Simulation summary

We ran BEEF-vdW on ordered Ba<sub>0.5</sub>Ca<sub>0.5</sub>As<sub>0.5</sub>P<sub>0.5</sub> (space group P3m1) and found that its Debye characteristic temperature from elastic data is 266.3 K.